crystal  case  theory  remark  site-projected s spin magnetisation (PAW sphere) [electrons]  p contribution to the atom's net spin in its projector augmented-wave (PAW) sphere [electrons]  net spin of d character in the atom's projector augmented-wave sphere [electrons]
amorphous InGaZnO4  Ga atom (neighbours O at 1.79, 1.87 and 1.87 Å; nearest metal Zn at 2.76 Å; 1.72 Å from the defect) with the most spin in its sphere at an O vacancy (charge +1; the missing O was bonded to 2 Ga and 1 Zn; nearest metals Ga at 1.7 Å, Zn at 1.9 Å, In at 2.8 Å, Ga at 2.8 Å and In at 3.4 Å)  HSE06 on r²SCAN geometries  a learned potential made the glass; this form is never the stable one in HSE06  0.081  0.116  0.013